DFT results

- Al4Ba2AsP3 (P21), uniaxial strain ∥ [100]: -1.5%: DFT-PBE lattice constant a 7.312 Å, lattice constant b 9.917 Å, lattice constant c 7.636 Å, density 3.652 g/cm³, mean distance to the nearest neighbour 2.590 Å, shortest distance from As to its first shell of neighbours 2.519 Å